{"compound": "O vacancy in the interfacial region of orthorhombic Hf0.5Zr0.5O2(100) on amorphous SiO2", "system": "interface 1, depth 4.4 Å into a-SiO2, 2 silicon neighbors", "method": "TASK", "remark": "one site in one model; not converged with the cell's size; the same calculation in HSE06 missed its lab check", "transition level above valence band of orthorhombic Hf0.5Zr0.5O2 (+2/0) [eV]": 3.77}